Calculated properties

IrRuSe4 in P21/c
functional: PBEsol
mean Ru–neighbor distance (6 nearest neighbors): 2.451 angstrom
mean Ir–neighbor distance (6 nearest neighbors): 2.481 angstrom

Na2RuO3 in C2/m
functional: PBE
mean Ru–neighbor distance (6 nearest neighbors): 2.047 angstrom

TiRuNb2O8 in C222
functional: PBEsol
mean Ru–neighbor distance (6 nearest neighbors): 2.074 angstrom

WRuIr$_2$O$_8$ in P2/m
functional: PBE
mean Ru–neighbor distance (6 nearest neighbors): 1.978 angstrom
mean Ir–neighbor distance (6 nearest neighbors): 2.024 angstrom